Simulation summary

SnNbBa<sub>2</sub>O<sub>6</sub> (space group P4/mmm)
functional: PBEsol
heat of formation: -2.63 eV atom⁻¹

ThSi<sub>2</sub> (space group Fm-3m)
functional: r2SCAN+SOC
heat of formation: 0.24 eV atom⁻¹
observed: ThSi2 (phase not stated): formation enthalpy = -41.6 kcal/mol (298 K)

Nb2O5 (space group Cmmm)
functional: PBEsol
remark: doubtful: it includes the strain energy of another functional's geometry
heat of formation: -2.71 eV atom⁻¹
observed: Nb2O5 (phase not stated): formation enthalpy = -2.821 eV/atom (298 K)

WS<sub>2</sub>, freestanding sheet
functional: r2SCAN
remark: doubtful: it includes the strain energy of another functional's geometry
heat of formation: -0.72 eV atom⁻¹

InScO<sub>3</sub> (space group R32)
functional: PBEsol
heat of formation: -2.59 eV atom⁻¹

Sn<sub>2</sub>GeSi (space group Pmm2)
functional: LDA
heat of formation: 0.11 eV atom⁻¹

InBP<sub>2</sub> (space group P-4m2)
functional: PBEsol
heat of formation: 0.04 eV atom⁻¹

ilmenite-type ZnSiO<sub>3</sub> (space group R-3)
functional: PBEsol
heat of formation: -2.25 eV atom⁻¹
observed: ZnSiO3 (phase not stated): formation enthalpy = -1260 kJ/mol (298 K)

PbRuAs2 (space group R3m)
functional: PBEsol
heat of formation: 0.27 eV atom⁻¹

TiFeLaSrO<sub>6</sub> (space group F-43m)
functional: PBEsol
remark: doubtful
heat of formation: -2.87 eV atom⁻¹

PdCo<sub>2</sub> (space group I4/mcm)
functional: SCAN
remark: doubtful: it includes the strain energy of another functional's geometry
heat of formation: 0.41 eV atom⁻¹

ZnCa<sub>4</sub>O<sub>5</sub> (space group I4/mmm)
functional: LDA
heat of formation: -2.88 eV atom⁻¹

NbZrSr<sub>2</sub>O<sub>6</sub> (space group P4/mmm)
functional: PBE
remark: doubtful: it includes the strain energy of another functional's geometry
heat of formation: -3.13 eV atom⁻¹

Al<sub>5</sub>In<sub>3</sub>N<sub>8</sub> (space group P3m1)
functional: PET-OMAD-S+D3(BJ) (machine-learned potential)
heat of formation: -0.90 eV atom⁻¹

Sn2GeSeTe2 (space group P-3m1)
functional: PBE
heat of formation: -0.26 eV atom⁻¹

Co<sub>4</sub>NbTa (space group P-3m1)
functional: PBE
heat of formation: -0.18 eV atom⁻¹

TaNbN2 (space group P-6)
functional: MACE-MPA-0 (machine-learned potential)
heat of formation: -1.00 eV atom⁻¹

Sn<sub>4</sub>HfS<sub>10</sub> (space group P-3m1)
functional: rVV10
heat of formation: -0.74 eV atom⁻¹

WSiC<sub>2</sub> (space group P3m1)
functional: PBE
remark: doubtful: it includes the strain energy of another functional's geometry
heat of formation: 0.20 eV atom⁻¹

tetragonal Al2BiSe4 (space group P4/nnc)
functional: LDA
heat of formation: -0.72 eV atom⁻¹

Al<sub>4</sub>Rh (space group I4/m)
functional: revPBE
remark: doubtful: it includes the strain energy of another functional's geometry
heat of formation: -0.38 eV atom⁻¹

TlYTe<sub>2</sub> (space group I4/mcm)
functional: PBEsol
heat of formation: -0.82 eV atom⁻¹

AlCuNiW (space group P4mm)
functional: PET-OMat-S (machine-learned potential)
heat of formation: -0.13 eV atom⁻¹

NbPI (space group P-6m2)
functional: PBE+D3(BJ)
heat of formation: -0.39 eV atom⁻¹

CuAgIn<sub>2</sub>Cl<sub>8</sub> (space group P-4)
functional: SevenNet-l3i5 (machine-learned potential)
remark: doubtful: it relaxed to a cell whose proportions differ from the given one's by over 8%
heat of formation: -0.90 eV atom⁻¹

NiCuAs<sub>2</sub>O<sub>7</sub> (space group P2<sub>1</sub>)
functional: PBE+U
heat of formation: -1.44 eV atom⁻¹

SnSiO4 (space group P21)
functional: r2SCAN
remark: doubtful: it includes the strain energy of another functional's geometry
heat of formation: -2.24 eV atom⁻¹

Hg5SeTe4 (space group R3m)
functional: PBE+D3
heat of formation: -0.18 eV atom⁻¹

Zr2Ti2CN3 (space group R3m)
functional: r2SCAN
heat of formation: -1.72 eV atom⁻¹

RuNi3Ge2Si2 (space group Pm)
functional: MACE-MPA-0 (machine-learned potential)
heat of formation: -0.41 eV atom⁻¹

W<sub>3</sub>Ta (space group Ama2)
functional: MACE-MPA-0 (machine-learned potential)
heat of formation: 0.06 eV atom⁻¹

FeAuNi2 (space group Pmma)
functional: r2SCAN+rVV10
remark: doubtful: it includes the strain energy of another functional's geometry
heat of formation: 0.02 eV atom⁻¹